{"formula": "IrCoTa₂Si₂", "sg": "P4̄m2, no. 115", "xc": "HSE06", "computed band gap [eV]": 1.67}
{"formula": "Cs2BaClI3", "sg": "Immm", "xc": "r2SCAN", "computed band gap [eV]": 4.37}
{"formula": "monoclinic BiBaO₃", "sg": "C2/m, no. 12", "case": "-3% uniaxial strain along [001]", "xc": "r2SCAN", "computed band gap [eV]": 0.18}
{"formula": "ordered MnAl₁.₅Ga₁.₅", "sg": "C222, no. 21", "case": "+1.2% biaxial strain in the (001) plane", "xc": "HSE06", "computed band gap [eV]": 0.00}